Simulation summary

When Y₄As₃ in R3̄m is calculated with r2SCAN+rVV10, the average QTAIM charge of Y is 1.45 e and the average QTAIM charge of As is -1.94 e. When ordered Cs₁.₅K₀.₅AuH₃ in P3̄m1 is calculated with r2SCAN+rVV10, the average QTAIM charge of Cs is 0.77 e, the average QTAIM charge of K is 0.79 e, the average QTAIM charge of Au is -0.35 e and the average QTAIM charge of H is -0.40 e. We ran r2SCAN+rVV10 on RbNiPu2Se4 in Cmcm and found that its average QTAIM charge of Rb is 0.80 e, its average QTAIM charge of Ni is 0.35 e, its average QTAIM charge of Pu is 1.67 e and its average QTAIM charge of Se is -1.12 e. We ran r2SCAN+rVV10 on ZrGeSe₃S in Cmc2₁ and found that its average QTAIM charge of Zr is 1.93 e, its average QTAIM charge of Ge is 0.59 e, its average QTAIM charge of Se is -0.62 e and its average QTAIM charge of S is -0.66 e. When ScZr₃C₂ in P3̄m1 is calculated with r2SCAN, the average QTAIM charge of Sc is 1.50 e, the average QTAIM charge of Zr is 1.00 e and the average QTAIM charge of C is -2.26 e. We ran r2SCAN on Tl6Ge2O7 in P-3 and found that its average QTAIM charge of Tl is 0.69 e, its average QTAIM charge of Ge is 2.43 e and its average QTAIM charge of O is -1.29 e. We ran r2SCAN on Zr₄Rh in I4/m and found that its average QTAIM charge of Zr is 0.50 e and its average QTAIM charge of Rh is -1.98 e. When perovskite LiNiH₃ is calculated with r2SCAN, the average QTAIM charge of Li is 0.90 e, the average QTAIM charge of Ni is 0.23 e and the average QTAIM charge of H is -0.38 e. When Ca₃SiO₄Cl₂ in P2₁/c is calculated with r2SCAN, the average QTAIM charge of Ca is 1.63 e, the average QTAIM charge of Si is 3.30 e, the average QTAIM charge of O is -1.63 e and the average QTAIM charge of Cl is -0.83 e. We ran r2SCAN on Li2MgHg3 in P4/mmm and found that its average QTAIM charge of Li is 0.87 e, its average QTAIM charge of Mg is 1.54 e and its average QTAIM charge of Hg is -1.09 e. We ran r2SCAN on Sc₂FeAgC in P4/mmm and found that its average QTAIM charge of Sc is 1.63 e, its average QTAIM charge of Fe is 0.07 e, its average QTAIM charge of Ag is -1.42 e and its average QTAIM charge of C is -1.91 e. We ran r2SCAN+rVV10 on C₁₃H₁₉ClINO in P1̄ and found that its average QTAIM charge of C is 0.11 e, its average QTAIM charge of H is 0.09 e, its average QTAIM charge of O is -1.18 e, its average QTAIM charge of N is -1.07 e, its average QTAIM charge of I is -0.71 e and its average QTAIM charge of Cl is -0.25 e. We ran r2SCAN on NiIn₂ in Fm3̄m and found that its average QTAIM charge of Ni is -0.60 e and its average QTAIM charge of In is 0.30 e. When Ti3Ta3Ir2 in R32 is calculated with r2SCAN, the average QTAIM charge of Ti is 1.20 e, the average QTAIM charge of Ta is 0.50 e and the average QTAIM charge of Ir is -2.54 e. We ran r2SCAN+rVV10 on Cs₃WS₄ in Pnma and found that its average QTAIM charge of Cs is 0.81 e, its average QTAIM charge of W is 1.67 e and its average QTAIM charge of S is -1.02 e. When BaAg₂ in I4₁/amd is calculated with r2SCAN, the average QTAIM charge of Ba is 1.28 e and the average QTAIM charge of Ag is -0.64 e. When TlBa₂PuF₈ in I4̄m2 is calculated with r2SCAN+U, the average QTAIM charge of Tl is 0.87 e, the average QTAIM charge of Ba is 1.73 e, the average QTAIM charge of Pu is 2.35 e and the average QTAIM charge of F is -0.83 e. When Ta₄FeSi in P4/mcc is calculated with r2SCAN, the average QTAIM charge of Ta is 0.65 e, the average QTAIM charge of Fe is -1.26 e and the average QTAIM charge of Si is -1.33 e. We ran r2SCAN+U+rVV10 on MnSnOCl2 in Cmcm and found that its average QTAIM charge of Mn is 1.47 e, its average QTAIM charge of Sn is 1.32 e, its average QTAIM charge of O is -1.34 e and its average QTAIM charge of Cl is -0.72 e. We ran r2SCAN+rVV10 on Na4SrSi2Te6 in C2 and found that its average QTAIM charge of Na is 0.85 e, its average QTAIM charge of Sr is 1.48 e, its average QTAIM charge of Si is 0.79 e and its average QTAIM charge of Te is -1.08 e. When La₂Ni₃Si in P6₃/mmc is calculated with r2SCAN, the average QTAIM charge of La is 1.17 e, the average QTAIM charge of Ni is -0.59 e and the average QTAIM charge of Si is -0.56 e. We ran r2SCAN+rVV10 on SrYInCl₆ in P3̄1c and found that its average QTAIM charge of Sr is 1.63 e, its average QTAIM charge of Y is 2.18 e, its average QTAIM charge of In is 0.84 e and its average QTAIM charge of Cl is -0.78 e. We ran r2SCAN on TiAgAl₂ in P4/mmm and found that its average QTAIM charge of Ti is 1.07 e, its average QTAIM charge of Ag is -1.44 e and its average QTAIM charge of Al is 0.18 e. We ran r2SCAN on Zr₃Se in I4̄ and found that its average QTAIM charge of Zr is 0.56 e and its average QTAIM charge of Se is -1.67 e.